First-principles data

LAK on r2SCAN geometries gives an O atom (bonded to 2 In, 1 Ga and 1 Zn at 2.03 to 2.29 Å) in low-density amorphous InGaZnO₄ (5.24 g/cm³) (defect-free quenched configuration #5) (remark: such values missed their lab check; a learned potential made the glass) a nuclear quadrupole coupling constant C_Q of ¹⁷O of -1.82 MHz.
r2SCAN with semicore states predicts that an O atom (bonded to 1 In and 2 Ga at 1.86 to 2.24 Å) in amorphous InGaZnO_x (In/Ga/Zn molar ratio 1/3/2) (defect-free quenched configuration #7) (remark: such values missed their lab check; a learned potential made the glass) has a nuclear quadrupole coupling constant C_Q of ¹⁷O of 6.21 MHz.
LAK on r2SCAN geometries gives an O atom (bonded to 3 In; 3.56 Å from the defect) at an O vacancy holding one H (charge -1; as H on metal; the missing O was bonded to 3 In and 1 Zn; nearest metals In at 1.7 Å, In at 2.0 Å, In at 2.3 Å, In at 3.5 Å and In at 3.9 Å) in amorphous In-Ga-Zn oxide (In:Ga:Zn = 10:1:1) (remark: such values missed their lab check; a learned potential made the glass; it may ionize in a larger cell; metals trap two of the electrons, and in HSE06 such forms are almost never as stable as charge +1) a nuclear quadrupole coupling constant C_Q of ¹⁷O of -4.79 MHz.
LAK on r2SCAN geometries predicts that an O atom (bonded to 1 In and 2 Ga at 1.85 to 2.42 Å) in amorphous In-Ga-Zn oxide (In:Ga:Zn = 2:2:1) (defect-free, quenched sample 8) (remark: such values missed their lab check; a learned potential made the glass) has a nuclear quadrupole coupling constant C_Q of ¹⁷O of 3.25 MHz.
r2SCAN predicts that an O atom (bonded to 1 In, 1 Ga and 1 Zn; 2.94 Å from the defect) at an O vacancy holding one H (charge +1; as H on metal; the missing O was bonded to 1 In, 2 Ga and 1 Zn; nearest metals Ga at 1.8 Å, Zn at 2.0 Å, Ga at 2.3 Å, In at 2.6 Å and In at 3.3 Å) in amorphous InGaZnO_x (In/Ga/Zn molar ratio 2/1/3) (remark: such values missed their lab check; a learned potential made the glass; the sign means little, as η is near 1) has a nuclear quadrupole coupling constant C_Q of ¹⁷O of -4.43 MHz and an electric field gradient asymmetry parameter of 0.95.
r2SCAN predicts that an O atom (neighbours Ga at 1.83 Å (which has 4 O), Zn at 2.05 Å (4 O), Zn at 2.20 Å (4 O), In at 2.24 Å (5 O); 3.28 Å from the defect) at an O vacancy (charge +2; the missing O was bonded to 1 Ga and 3 Zn; nearest metals Zn at 2.1 Å, Zn at 2.4 Å, Ga at 2.5 Å, Ga at 2.9 Å and Zn at 3.2 Å) in amorphous In-Ga-Zn oxide (In:Ga:Zn = 1:3:6) (remark: such values missed their lab check; a learned potential made the glass; the structure isn't a minimum in HSE06; includes a lasting rearrangement of the glass) has a nuclear quadrupole coupling constant C_Q of ¹⁷O of -2.50 MHz and an electric field gradient asymmetry parameter of 0.76.
r2SCAN predicts that an O atom (bonded to 3 Ga; 3.43 Å from the defect) at an O vacancy (charge 0; the missing O was bonded to 1 In and 3 Ga; nearest metals In at 1.8 Å, Ga at 2.0 Å, Ga at 2.3 Å, Ga at 2.3 Å and Zn at 3.5 Å) in amorphous InGaZnO_x (In/Ga/Zn molar ratio 2/3/1) (remark: such values missed their lab check; a learned potential made the glass) has a nuclear quadrupole coupling constant C_Q of ¹⁷O of 5.41 MHz and an electric field gradient asymmetry parameter of 0.50.
HSE06 on r2SCAN geometries gives an O atom (of a hydroxyl; neighbours Ga at 1.87 Å (which has 5 O), In at 2.18 Å (6 O); H at 0.984 Å; 0.98 Å from the defect) at interstitial H (charge +1; as a hydroxyl; nearest metals Ga at 2.5 Å, Ga at 2.6 Å, In at 2.7 Å, Ga at 2.7 Å and In at 2.9 Å) in amorphous indium gallium oxide with an atomic In:Ga ratio of 1:2 (remark: such values missed their lab check; a learned potential made the glass; includes a lasting rearrangement of the glass) a nuclear quadrupole coupling constant C_Q of ¹⁷O of 6.81 MHz and an electric field gradient asymmetry parameter of 0.37.
r2SCAN with semicore states gives an O atom (bonded to 1 In, 1 Ga and 2 Zn at 1.94 to 2.19 Å) in amorphous InGaZnO_x (In/Ga/Zn molar ratio 3/1/2) (defect-free quenched configuration #2) (remark: such values missed their lab check; a learned potential made the glass) a nuclear quadrupole coupling constant C_Q of ¹⁷O of -3.57 MHz.
HSE06 on r2SCAN geometries predicts that an O atom (bonded to 3 Ga; 2.92 Å from the defect) at interstitial H (charge -1; as a hydroxyl; nearest metals Ga at 2.4 Å, Ga at 2.4 Å, Ga at 2.5 Å, Ga at 2.5 Å and Ga at 2.6 Å) in amorphous Ga-Zn oxide (Ga:Zn = 2:1) (remark: such values missed their lab check; a learned potential made the glass; metals trap two of the electrons, and in HSE06 such forms are almost never as stable as charge +1) has a nuclear quadrupole coupling constant C_Q of ¹⁷O of 4.01 MHz.
r2SCAN gives an O atom (bonded to 1 In and 2 Ga; 3.75 Å from the defect) at an O vacancy holding one H (charge +1; as H on metal; the missing O was bonded to 2 In and 1 Zn; nearest metals In at 1.8 Å, Zn at 1.9 Å, In at 2.1 Å, In at 3.3 Å and Zn at 3.4 Å) in amorphous InGaZnO_x (In/Ga/Zn molar ratio 3/1/1) (remark: such values missed their lab check; a learned potential made the glass; includes a lasting rearrangement of the glass) a nuclear quadrupole coupling constant C_Q of ¹⁷O of 3.10 MHz and an electric field gradient asymmetry parameter of 0.25.
LAK on r2SCAN geometries gives an O atom (bonded to 2 Ga and 2 Zn; to 2 Ga and 1 Zn without the defect; 2.92 Å from the defect) at an O vacancy (charge +2; the missing O was bonded to 1 Ga and 2 Zn; nearest metals Zn at 2.1 Å, Ga at 2.5 Å, Zn at 2.5 Å, Ga at 2.6 Å and Ga at 3.7 Å) in amorphous gallium zinc oxide with an atomic Ga:Zn ratio of 1:2 (remark: such values missed their lab check; a learned potential made the glass) a nuclear quadrupole coupling constant C_Q of ¹⁷O of -3.74 MHz.
HSE06 on r2SCAN geometries predicts that an O atom (bonded to 2 In and 2 Zn at 1.93 to 2.37 Å) in amorphous InGaZnO_x (In/Ga/Zn molar ratio 4/1/1) (defect-free quenched configuration #1) (remark: such values missed their lab check; a learned potential made the glass) has a nuclear quadrupole coupling constant C_Q of ¹⁷O of -1.59 MHz.
LAK on r2SCAN geometries gives an O atom (bonded to 1 In and 3 Zn; 2.70 Å from the defect) at an O vacancy holding two H (charge +2; as one H on metal and a hydroxyl; the missing O was bonded to 3 In and 1 Zn; nearest metals Zn at 2.1 Å, In at 2.1 Å, In at 2.2 Å, In at 2.7 Å and Zn at 2.8 Å) in amorphous indium zinc oxide with an atomic In:Zn ratio of 1:3 (remark: such values missed their lab check; a learned potential made the glass) a nuclear quadrupole coupling constant C_Q of ¹⁷O of 2.51 MHz.
HSE06 on r2SCAN geometries predicts that an O atom (bonded to 1 Ga and 3 Zn; 2.51 Å from the defect) at interstitial H (charge +1; as a hydroxyl; nearest metals Zn at 2.3 Å, Zn at 2.4 Å, Zn at 2.5 Å, Zn at 2.7 Å and Zn at 2.7 Å) in amorphous gallium zinc oxide with an atomic Ga:Zn ratio of 1:5 (remark: such values missed their lab check; a learned potential made the glass; includes a lasting rearrangement of the glass) has a nuclear quadrupole coupling constant C_Q of ¹⁷O of -2.54 MHz.
LAK on r2SCAN geometries gives an O atom (of a hydroxyl; neighbours In at 2.16 Å (which has 6 O), In at 2.45 Å (6 O); H at 0.970 Å; 0.97 Å from the defect) at interstitial H (charge +1; as a hydroxyl; nearest metals In at 2.5 Å, In at 2.7 Å, Ga at 3.0 Å, In at 3.2 Å and In at 3.3 Å) in amorphous InGaZnO_x (In/Ga/Zn molar ratio 1/4/1) (remark: such values missed their lab check; a learned potential made the glass; the sign means little, as η is near 1) a nuclear quadrupole coupling constant C_Q of ¹⁷O of -6.61 MHz and an electric field gradient asymmetry parameter of 0.94.
LAK on r2SCAN geometries predicts that an O atom (bonded to 2 In and 2 Zn; 2.80 Å from the defect) at an O vacancy (charge +2; the missing O was bonded to 2 In and 1 Ga; nearest metals In at 2.2 Å, Ga at 2.7 Å, Zn at 2.7 Å, In at 2.7 Å and Zn at 3.0 Å) in amorphous InGaZnO_x (In/Ga/Zn molar ratio 2/1/1) (remark: such values missed their lab check; a learned potential made the glass) has a nuclear quadrupole coupling constant C_Q of ¹⁷O of -2.59 MHz.
r2SCAN gives an O atom (bonded to 1 In and 2 Ga; 2.79 Å from the defect) at interstitial H (charge +1; as a hydroxyl; nearest metals Zn at 2.3 Å, Ga at 2.4 Å, Ga at 2.7 Å, Zn at 2.9 Å and Zn at 3.1 Å) in amorphous InGaZnO_x (In/Ga/Zn molar ratio 1/1/2) (remark: such values missed their lab check; a learned potential made the glass; includes a lasting rearrangement of the glass) a nuclear quadrupole coupling constant C_Q of ¹⁷O of 5.35 MHz and an electric field gradient asymmetry parameter of 0.14.
LAK on r2SCAN geometries gives an O atom (bonded to 3 In and 1 Zn; 2.64 Å from the defect) at an O vacancy holding two H (charge +2; as one H on metal and a hydroxyl; the missing O was bonded to 3 In and 1 Ga; nearest metals Ga at 1.8 Å, In at 2.3 Å, In at 2.3 Å, In at 2.3 Å and In at 3.5 Å) in amorphous InGaZnO_x (In/Ga/Zn molar ratio 5/1/3) (remark: such values missed their lab check; a learned potential made the glass) a nuclear quadrupole coupling constant C_Q of ¹⁷O of 4.12 MHz.
LAK on r2SCAN geometries predicts that an O atom (bonded to 2 In and 1 Ga; 3.59 Å from the defect) at interstitial H (charge -1; as H on metal; nearest metals In at 1.8 Å, In at 2.2 Å, In at 2.5 Å, In at 3.0 Å and In at 3.1 Å) in amorphous indium gallium oxide with an atomic In:Ga ratio of 3:1 (remark: such values missed their lab check; a learned potential made the glass; usually not the lowest form at this charge) has a nuclear quadrupole coupling constant C_Q of ¹⁷O of 5.34 MHz.
LAK on r2SCAN geometries gives an O atom (bonded to 2 In and 2 Zn at 2.01 to 2.17 Å) in amorphous InGaZnO_x (In/Ga/Zn molar ratio 4/2/3) (defect-free quenched configuration #5) (remark: such values missed their lab check; a learned potential made the glass) a nuclear quadrupole coupling constant C_Q of ¹⁷O of 3.01 MHz.
HSE06 on r2SCAN geometries predicts that an O atom (bonded to 2 In and 1 Zn; 3.37 Å from the defect) at an O vacancy (charge 0; the missing O was bonded to 3 In; nearest metals In at 1.8 Å, In at 1.9 Å, In at 2.5 Å, In at 3.2 Å and Zn at 3.5 Å) in amorphous InGaZnO_x (In/Ga/Zn molar ratio 2/1/2) (remark: such values missed their lab check; a learned potential made the glass) has a nuclear quadrupole coupling constant C_Q of ¹⁷O of -3.39 MHz.
LAK on r2SCAN geometries predicts that an O atom (bonded to 3 In and 1 Zn; 3.28 Å from the defect) at interstitial H (charge +1; as a hydroxyl; nearest metals In at 2.6 Å, Zn at 2.6 Å, In at 2.7 Å, In at 3.1 Å and In at 3.2 Å) in amorphous indium zinc oxide with an atomic In:Zn ratio of 2:1 (remark: such values missed their lab check; a learned potential made the glass; includes a lasting rearrangement of the glass) has a nuclear quadrupole coupling constant C_Q of ¹⁷O of 3.05 MHz.
r2SCAN predicts that an O atom (bonded to 1 In, 1 Ga and 1 Zn; 2.80 Å from the defect) at an O vacancy holding one H (charge +1; as H on metal; the missing O was bonded to 1 In, 2 Ga and 1 Zn; nearest metals Ga at 1.8 Å, Ga at 2.1 Å, In at 2.2 Å, Zn at 2.4 Å and Zn at 3.6 Å) in amorphous InGaZnO_x (In/Ga/Zn molar ratio 1/2/1) (remark: such values missed their lab check; a learned potential made the glass) has a nuclear quadrupole coupling constant C_Q of ¹⁷O of 4.89 MHz and an electric field gradient asymmetry parameter of 0.53.